{"compound": "a-In–Ga–Zn–O with cation ratio In:Ga:Zn = 2:1:1", "system": "defect-free, melt-quenched sample 5", "method": "r2SCAN ΔSCF", "remark": "such values missed their lab check; a learned potential made the glass", "change in the mean binding-energy difference O 1s less In 3d (relative to crystalline In2O3) [eV]": 0.04, "change in the mean binding-energy difference O 1s less Ga 2p (relative to crystalline β-Ga2O3) [eV]": -0.28, "change in the mean binding-energy difference O 1s less Zn 2p (relative to crystalline ZnO) [eV]": -0.26}